| crystal | case | functional | remark | result |
|---|---|---|---|---|
| clean anatase TiO2(101) surface | surface Ti atom (bonded to 4 O, and to 2 F of the adsorbate; 0.8 Å below the adsorbate-free surface's top heavy atom) beside reacted NF3 (split into NO (with O from the slab, with no bond to the surface) and 3 × F (on Ti)), adsorbate coverage of 0.86 per nm² | HSE06 ΔSCF on r2SCAN+rVV10 geometries | its lab check passed, but had no case like this; other products may be lower; less sure for a transition metal in a compound | Ti 2p3/2 BE shift from the substrate signal 0.48 eV |
| clean C54-TiSi2(001) slab | Ti atom (bonded to 4 O, and to 2 Si of the surface) of intact adsorbed Ti(OiPr)4, adsorbate coverage of 0.64 per nm² | PBEsol ΔSCF on r2SCAN+rVV10 geometries | not checked against measurements; the thin slab distorts; the surface is metastable, as it has a lower form; less sure for a transition metal in a compound | core-level Ti 2p3/2 binding-energy shift (relative to Ti bonded to 4 O in gaseous Ti(OiPr)4, after adding the adsorbate-free surface's work function) -2.91 eV |